crystal & symmetry & system & theory & remark & result & expt. \\
\hline
LiNiMnO4 & Imma & - & DFT (r2SCAN) & - & largest atomic magnetic moment 2.49 μB; saturation magnetisation μ_0M_s 0.18 T; magnetic energy difference ΔE = E_other − E_FM (lowest-energy other order) -6 meV per magnetic atom & - \\
Ga2GeTe & I-42d & - & DFT (PBE) & - & mass density 5.09 g/cm3; signed distance to the hull of all other phases (positive above) -10 meV atom⁻¹; cohesive energy E_c 3.04 eV atom⁻¹; density of states at the Fermi energy 0.00 per eV per atom & - \\
Li3Mo3O8 & R3m & double counting: following, kelvin: 600 & PBEsol+DMFT at 600 K & - & minimum of the magnetic-ion character at the VBM and at the CBM (DMFT, 0 if gapless or if the gap is set by a wide band) 0.0 % & - \\
Lu2Zr2N & P-3m1 & - & DFT (r2SCAN) & - & heat of formation -0.74 eV atom⁻¹ & - \\
Na3TaSe4 & Pmn21 & - & r2SCAN+rVV10 & - & heat of formation -1.11 eV atom⁻¹ & - \\
KCr2F6 & Cmcm & - & DFT (r2SCAN) & - & mass density 3.50 g/cm3; signed distance to the hull of all other phases (positive above) 87 meV atom⁻¹; cohesive energy E_c 4.39 eV atom⁻¹ & - \\
TlAu3Te2 & P-3m1 & - & r2SCAN+rVV10 & - & heat of formation -0.04 eV atom⁻¹ & - \\
FeInGe2O7 & C2 & - & r2SCAN+U & - & largest atomic magnetic moment 4.03 μB; saturation magnetisation μ_0M_s 0.00 T; magnetic energy difference ΔE = E_other − E_FM (lowest-energy other order) -9 meV per magnetic atom & - \\
Na7Fe2O6 & P21/m & - & DFT (r2SCAN) & - & magnetization M 0.07 Bohr magnetons per atom & - \\
Li2Mg2GeO5 & P21 & - & DFT (PBEsol) & - & magnetization M 0.00 Bohr magnetons per atom & - \\
FeCo2Si2 & I4/mmm & - & DFT (PBE) & - & mass density 6.04 g/cm3; signed distance to the hull of all other phases (positive above) 379 meV atom⁻¹; cohesive energy E_c 4.94 eV atom⁻¹; density of states at the Fermi energy 0.44 per eV per atom & - \\
TmIr3B & Pm-3m & - & DFT (PBE) & 4f moments left out & magnetization M 0.00 Bohr magnetons per atom & - \\
BeCl2 & I-43m & - & r2SCAN0 & - & heat of formation -1.66 eV atom⁻¹ & BeCl2 (α): formation enthalpy = -490.4 kJ/mol (298 K) \\
LaSn & Fm-3m & - & DFT (PBE) & - & mass density 6.01 g/cm3; cohesive energy E_c 4.27 eV atom⁻¹; density of states at the Fermi energy 1.14 per eV per atom & - \\
Zn2Ru5Se10S2 & Pmn21 & - & DFT (r2SCAN) & - & modulus of elasticity in shear 74 GPa; elastic modulus (E) 185 GPa & - \\
Sc3SnB4 & Pmmm & - & DFT (PBE) & - & modulus of elasticity in shear 102 GPa; elastic modulus (E) 242 GPa & - \\
Tl2CoI4 & P21 & - & r2SCAN+U & - & heat of formation -0.58 eV atom⁻¹ & - \\
As4S3 & R3 & - & hybrid DFT (HSE06) & - & theoretical E_g 2.19 eV & - \\
LaIrGe & P213 & - & DFT (PBE) & - & magnetization M 0.00 Bohr magnetons per atom & - \\
Ho2OsGa6 & Fm-3m & - & DFT (r2SCAN) & - & mass density 9.50 g/cm3; signed distance to the hull of all other phases (positive above) 68 meV atom⁻¹; density of states at the Fermi energy 0.51 per eV per atom & - \\
ScVW2B6 & Amm2 & - & DFT (r2SCAN) & - & K_0 290 GPa & - \\
Cs2MgPb4 & Cmc21 & - & DFT (PBE) & - & mass density 5.41 g/cm3; signed distance to the hull of all other phases (positive above) 26 meV atom⁻¹; cohesive energy E_c 2.27 eV atom⁻¹ & - \\
cubic perovskite LiBaF3 & - & - & an optimally tuned hybrid (PBE-based, with a spin-orbit correction) & - & theoretical difference between the minimum direct gap and the fundamental gap with the optimally tuned hybrid functional 0.00 eV & - \\
Dy2ZnSb4 & P-4m2 & - & DFT (r2SCAN) & - & atomic volume 26.2 Å³ per atom & - \\